Task: estimate the r²SCAN+rVV10 result for Cs₂HoTmSe₄ (space group P2/m).
Answer: mean Bader charge (Cs) 0.77 e, mean Bader charge (Ho) 1.91 e, mean Bader charge (Tm) 1.92 e and mean Bader charge (Se) -1.34 e

Q: What does DFT (r2SCAN) give for TaMoB₂ (space group Amm2)?
A: The nearest neighbours (B–B) is 1.86 Å, the nearest neighbours (Mo–B) is 2.36 Å and the nearest neighbours (Ta–B) is 2.36 Å.